formula	symmetry	case	method	remark	bulk modulus [GPa]	lab value
Sc3Co2Ag3	No. 189	-	PBEsol	-	108	-
Sc2OsCu	No. 123	-	PET-OMat-S (machine-learned potential)	-	109	-
Nb3Ru2Mo2	R-3m	-	PET-OMat-S (machine-learned potential)	-	219	-
LaPd6Sb	No. 123	-	PBEsol	-	150	-
zinc nitride	No. 139	-	MACE-MPA-0 (machine-learned potential)	-	134	-
BeHg3S2Te2	No. 160	on the lattice of BeCd3S2Te2	PBEsol	-	56	-
Ti3VCrN5	No. 160	-	PET-OMat-S (machine-learned potential)	-	253	-
TaMo2Si3C6	P3m1	-	PET-OMat-S (machine-learned potential)	-	198	-
LaB6	Pm-3m	-	SevenNet-l3i5 (machine-learned potential)	-	177	bulk modulus = 163.2 GPa (single crystal, 300 K, from measured elastic constants, sound velocity)
Fe2CoNi	No. 123	on the lattice of Fe2NiPt	SevenNet-0 (machine-learned potential)	-	106	-
Co2Pt2Ni3Al7	No. 123	-	PBEsol	-	188	-
NdIrInGa4	No. 123	-	SevenNet-l3i5 (machine-learned potential)	-	89	-
NbMoTi6	No. 123	-	r2SCAN	doubtful: the cell is unstable against strain in DFT	136	-
Mg3Cu4Al	I4/mmm	-	PBEsol	-	87	-
Ca2Au3Ga	R-3m	on the lattice of Ca2Pd3Ga	HSE06	-	121	-
ScPt6Cd	P4/mmm	on the lattice of ScPt6Zn	SevenNet-l3i5 (machine-learned potential)	-	237	-